C8H6O2 in #14
functional: optB88-vdW
remark: doubtful
directionally averaged hole effective mass (harmonic mean): 4.533 m_0

COS in R3m, at 4.5 GPa
functional: r²SCAN+rVV10
directionally averaged hole effective mass (harmonic mean): 2.464 m_0